Calculated properties

PBEsol predicts that polar o-HfO2 co-doped on the cation sublattice with Sc (12.5%) and W (6.25%) (0 GPa, Hf26Sc4W2O64 quasirandom supercell, single configuration) (remark: not checked against measurements) has a Hill-averaged bulk modulus of 194 GPa and a Hill shear modulus, GH of 104 GPa.